First-principles data

B3P2As in I-4m2 by DFT (PBEsol) => hole mass (harmonic mean over directions) 0.260 m_e
Ge5SiP6 in Cm, -1.2% uniaxial strain along [100] by PBE+D3(BJ) => computed band gap 0.27 eV
MoO3, 2D sheet by GLLB-SC => computed band gap 3.25 eV
NbW2MoSi8 in P2/m by DFT (r2SCAN) => density 7.902 g/cm³, mean distance to the nearest neighbour 2.618 Å, lattice constant a 4.561 Å, lattice constant b 4.558 Å, lattice constant c 7.898 Å, β of the conventional cell 90.03 °
BiGe2SbS5, 2D sheet, +0.75% biaxial strain in its plane by PW91 => computed smallest direct gap 0.830 eV
Zr3Hf3Si2O16 in C2 by DFT (PBE) => volume 10.9 Å³ per atom
Fe3Co3Si2 in R3m, -4.5% biaxial strain in the (0001) plane, other dimensions held by WC => largest spin moment on one atom 2.527 μB
MoHfB4 in Pmmm by DFT (PBE) => computed band gap 0.00 eV
Ir4SiGe in P-6m2 by optB86b-vdW => computed band gap 0.00 eV
Sn3SiSe8 in C2/m by DFT (PBEsol) => mean distance from the Sn site to its 6 nearest neighbours 2.726 Å
ZnSiTe3, 2D sheet by revPBE (remark: doubtful) => work function 4.58 eV
Mg2SiO4 in Fd-3m, -2.4% uniaxial strain along [110] by DFT (PBEsol) => lowest optical phonon at the zone centre (negative if imaginary) 197.8 cm⁻¹, mean electronic relative permittivity 3.052, long-wavelength refractive index (mean over directions) 1.747; vs observed: unstrained Mg2SiO4 (orthorhombic, Pnma): refractive index 1.65 (at 589 nm)
C3Si5 in P3m1 by DFT (PBEsol) => volume 11.4 Å³ per atom
VWS4 in P-6m2 by PBE+D3(BJ) => volume 16.9 Å³ per atom
SiC7 in P-43m, +2% biaxial strain in the (001) plane by DFT (PBE) => lowest optical phonon at the zone centre (negative if imaginary) 518.6 cm⁻¹, mean electronic relative permittivity 6.586
Al8Cu2Ni5Rh in Cmmm by PET-OMat-S (machine-learned potential) => volume 12.5 Å³ per atom
SnGeSi3 in R3m by SCAN (remark: doubtful: it includes the strain energy of another functional's geometry) => formation energy 0.13 eV per atom
VTaN2 in P4/mmm, at 10 GPa by DFT (PBEsol) => volume 9.4 Å³ per atom
Sb2RuAlO6 in C2/m, at 12 GPa by DFT (PBEsol) => volume 10.8 Å³ per atom
Fe3NiB4 in Pmn21, +1.5% biaxial strain in the (100) plane by DFT (PBEsol) => computed band gap 0.00 eV
GaAl3P2As2 in Fmm2 by DFT (PBEsol) => formation energy -0.46 eV per atom
Al in I-43d by DFT (r2SCAN) => density 2.616 g/cm³, mean distance to the nearest neighbour 2.760 Å, lattice constant a 5.902 Å, mean distance from the Al site to its 8 nearest neighbours 2.760 Å; vs observed: Al (face-centered cubic, Fm-3m): density 2.6989 g/cm³
NbPCl in P-6m2, on the lattice of NbPBr by optB88-vdW => density of states within about 0.4 eV of the Fermi level 0.743 states/eV per atom
SnSi2O6 in C2, +0.5% uniaxial strain along [100] by DFT-LDA => computed band gap 3.05 eV